DFT results

PbSe4Sn3 (Pm-3m, #221) was studied in vdW-DF2, where its shear modulus (Hill average) equals 23.88 GPa, its Young's modulus (Hill average) equals 59.67 GPa, its elastic constant C11 equals 91.77 GPa, its elastic constant C12 equals 13.68 GPa, its elastic constant C44 equals 16.99 GPa and its Poisson's ratio (Hill average) equals 0.249.
Within PBE, Al2Ga3InP6 (P3m1, #156) is found to have a shear modulus (Hill average) of 44.15 GPa, a Young's modulus (Hill average) of 110.6 GPa, an elastic constant C11 of 138.3 GPa and an elastic constant C12 of 47.87 GPa.
Within PET-MAD-S 1.6 (machine-learned potential), AsBrPd (P212121, #19) is found to have a shear modulus (Hill average) of 14.40 GPa, a Young's modulus (Hill average) of 39.40 GPa and a highest zone-centre vibration of the computed cell of 227.2 cm⁻¹.
Within PET-OMat-S (machine-learned potential), GeMn2Si (P21, #4) is found to have a shear modulus (Hill average) of 96.77 GPa and a Young's modulus (Hill average) of 224.7 GPa.
Fe2GeSn (P-6m2, #187) was studied in PET-OMat-S (machine-learned potential), where its shear modulus (Hill average) equals 62.48 GPa, its Young's modulus (Hill average) equals 154.6 GPa, its elastic constant C11 equals 193.9 GPa, its elastic constant C12 equals 77.25 GPa, its elastic constant C13 equals 34.99 GPa and its elastic constant C33 equals 203.2 GPa.
HfZrSi2SeS (Imm2) was studied in PBEsol (remark: doubtful), where its shear modulus (Hill average) equals 83.03 GPa, its Young's modulus (Hill average) equals 202.7 GPa, its Poisson's ratio (Hill average) equals 0.221, its longitudinal speed of sound in a polycrystal equals 5.730 km/s, its transverse speed of sound in a polycrystal equals 3.431 km/s and its elastic Debye temperature equals 438.3 K.
Within SevenNet-0 (machine-learned potential), Ge2PdRu (P21, #4) is found to have a shear modulus (Hill average) of 17.51 GPa, a Young's modulus (Hill average) of 49.49 GPa, a Poisson's ratio (Hill average) of 0.413, a longitudinal speed of sound in a polycrystal of 3.503 km/s, a transverse speed of sound in a polycrystal of 1.350 km/s and an elastic Debye temperature of 183.8 K.
MgZnSnGeN4 (P1) was studied in PET-OMat-S (machine-learned potential), where its shear modulus (Hill average) equals 74.11 GPa, its Young's modulus (Hill average) equals 187.7 GPa, its highest zone-centre vibration of the computed cell equals 687.0 cm⁻¹, its energy of mixing from Zn2SnGeN4 and Mg2SnGeN4 in the Pc structure equals -0.657 meV/atom, its Poisson's ratio (Hill average) equals 0.267 and its longitudinal speed of sound in a polycrystal equals 6.583 km/s.
Within MACE-MPA-0 (machine-learned potential), Sc2Nb2AlGa3Sb4 (Cm) is found to have a shear modulus (Hill average) of 33.92 GPa, a Young's modulus (Hill average) of 90.04 GPa, a highest zone-centre vibration of the computed cell of 297.4 cm⁻¹ and an energy of mixing from ScNbGa2Sb2 and ScNbAl2Sb2 in the Amm2 structure of 11.41 meV/atom.
FeLa4Mn3Si4 (I-42m, #121) was studied in PET-OMat-S (machine-learned potential), where its shear modulus (Hill average) equals 31.69 GPa, its Young's modulus (Hill average) equals 67.37 GPa, its highest zone-centre vibration of the computed cell equals 364.6 cm⁻¹ and its energy of mixing from LaFeSi and LaMnSi in the P4/nmm structure equals 13.89 meV/atom.
CdMg3O4 (P-43m, #215) was studied in MACE-MPA-0 (machine-learned potential), where its shear modulus (Hill average) equals 36.31 GPa, its Young's modulus (Hill average) equals 96.52 GPa, its highest zone-centre vibration of the computed cell equals 504.2 cm⁻¹, its energy of mixing from CdO and MgO in the F-43m structure equals 11.71 meV/atom, its Poisson's ratio (Hill average) equals 0.329 and its longitudinal speed of sound in a polycrystal equals 6.052 km/s.
Within PBEsol, TiMoCo2Si2 (Pmc21) (remark: doubtful) is found to have a shear modulus (Hill average) of 125.6 GPa, a Young's modulus (Hill average) of 319.0 GPa, a Poisson's ratio (Hill average) of 0.270, a longitudinal speed of sound in a polycrystal of 7.493 km/s, a transverse speed of sound in a polycrystal of 4.204 km/s and an elastic Debye temperature of 602.1 K.
B2NP (P-4m2, #115) was studied in PBEsol, where its shear modulus (Hill average) equals 215.1 GPa, its Young's modulus (Hill average) equals 492.9 GPa and its energy of mixing from BN and BP in the F-43m structure equals 530.8 meV/atom.
N3Nb3PTa (Pm, #6) was studied in PET-OMat-S (machine-learned potential), where its shear modulus (Hill average) equals 156.5 GPa, its Young's modulus (Hill average) equals 392.2 GPa, its highest zone-centre vibration of the computed cell equals 530.8 cm⁻¹, its energy of mixing from TaNb3N4 and TaNb3P4 in the Pmm2 structure equals 214.5 meV/atom, its Poisson's ratio (Hill average) equals 0.253 and its longitudinal speed of sound in a polycrystal equals 7.266 km/s.
Cl4CsK3 (Im-3m, #229) was studied in PBE, where its shear modulus (Hill average) equals 8.50 GPa, its Young's modulus (Hill average) equals 21.92 GPa, its highest zone-centre vibration of the computed cell equals 144.8 cm⁻¹, its energy of mixing from CsCl and KCl in the Pm-3m structure equals 26.51 meV/atom, its Poisson's ratio (Hill average) equals 0.290 and its longitudinal speed of sound in a polycrystal equals 3.306 km/s.
Within Stillinger-Weber (force field), Hg3Te4Zn (P-43m, #215) is found to have a shear modulus (Hill average) of 15.82 GPa, a Young's modulus (Hill average) of 42.48 GPa, an energy of mixing from HgTe and ZnTe in the F-43m structure of 5.439 meV/atom, a Poisson's ratio (Hill average) of 0.342, a longitudinal speed of sound in a polycrystal of 2.953 km/s and a transverse speed of sound in a polycrystal of 1.446 km/s.